When ordered GaSb0.75As0.25 (space group P-43m) is calculated with CHGNet 0.3.0 (machine-learned potential), the cell volume per atom is 28.3 Å^3/atom.